optB88-vdW on rev-vdW-DF2 geometries run on (0001) face of bare cobalt, ordered monolayer of the amine C8H19N (R-NH2 → RNH2*, R = octyl), 5.44 molecules per nm², 2 per cell (remark: not checked against measurements; uncertain by about 0.2 μB) finished: adsorption-induced change in the spin magnetic moment of the ferromagnetic slab = -0.2 μB per molecule